Calculations on RuWC2 [P3m1] with PBE yield a mean carrier speed at the Fermi energy of 2.958 10⁵ m/s.